First-principles data

We ran PBEsol on orthorhombic O8SiSn3 in Pmm2, #25 and found that its formation energy is -1.91 eV/atom. When orthorhombic intermetallic W2IrPt in Pmm2, #25 (under uniaxial strain of +1% in the [010] direction) is calculated with r2SCAN, the density of states within about 0.2 eV of the Fermi level is 0.456 states/eV per atom, the mean Fermi velocity is 5.780 10⁵ m/s, the energy relative to the unstrained cell is 2.534 meV/atom and the uniaxial stress, positive in tension is 5.502 GPa. We ran PBE on orthorhombic GaIn3Se2Te2 in F222, #22 (under biaxial strain of +1.5% in the (100) plane) and found that its longest distance from Te to its first shell of neighbours is 2.841 Å and its strain normal to the (100) plane is -0.614 %. When Hf2Zr2NbN5 in I4/mmm (-2% biaxial strain in the (110) plane) is calculated with PBE, the density of states within about 0.2 eV of the Fermi level is 0.316 states/eV per atom, the energy relative to the unstrained cell is 20.71 meV/atom and the mean in-plane stress, positive in tension is -14.69 GPa. We ran PBEsol on cristobalite-type AsBO4 (under biaxial strain of +3% in the (110) plane) (remark: without LO-TO splitting) and found that its highest zone-center phonon is 940 cm-1. We ran r2SCAN on tetragonal hafnium vanadium oxide HfVO4 in P-4m2, #115 (keeping the HfSnO4 lattice) and found that its magnetic moment is 0.17 μB/atom. When In2GaP3 in Imm2 is calculated with HSEsol, the calculated smallest direct gap is 1.371 eV. We ran MACE-MPA-0 (machine-learned potential) on VMnFe4 in P-6m2 (+3% biaxial strain in the (0001) plane) and found that its volume is 12.5 Å³/atom. We ran HSE06 on orthorhombic gallium zirconium tungsten oxide Ga2ZrWO8 in Amm2, #38 and found that its calculated smallest direct gap is 4.867 eV. When tetragonal OSb2Sr4 in I4/mmm, #139 (keeping the Sr4As2O lattice) is calculated with MACE-MPA-0 (machine-learned potential), the elastic constant C44 is 25.04 GPa, the Poisson's ratio (Hill average) is 0.278, the longitudinal speed of sound in a polycrystal is 4.623 km/s, the transverse speed of sound in a polycrystal is 2.563 km/s and the elastic Debye temperature is 280.3 K. When orthorhombic intermetallic TaNb in Cmmm, #65 (keeping the TaMo lattice) is calculated with r2SCAN, the transverse speed of sound in a polycrystal is 1.998 km/s and the elastic Debye temperature is 263.4 K. In experiments on unstrained Nb0.5Ta0.5 (alloy, Im-3m), the Debye temperature is 261 K. We ran PBE on tetragonal tantalum titanium carbide TaTi4C5 in I4/mmm, #139 (under biaxial strain of -0.8% in the (100) plane) and found that its density of states within about 0.2 eV of the Fermi level is 0.224 states/eV per atom, its energy relative to the unstrained cell is 2.462 meV/atom and its mean in-plane stress, positive in tension is -4.774 GPa. We ran PBE+rVV10L on InGa3Se4 in P3m1 (+0.75% uniaxial strain along [11-20]) and found that its calculated smallest direct gap is 0.434 eV. When orthorhombic C2O6Sn in C222, #21 is calculated with PBE, the calculated smallest direct gap is 1.840 eV. We ran PBE on monoclinic magnesium zinc oxide MgZnO2 in C2/c, #15 and found that its formation energy is -1.99 eV/atom. We ran Stillinger-Weber (force field) on rhombohedral STeZn2 in R3m, #160 (under biaxial strain of +0.8% in the (0001) plane) (remark: without LO-TO splitting) and found that its highest zone-center phonon is 413 cm-1.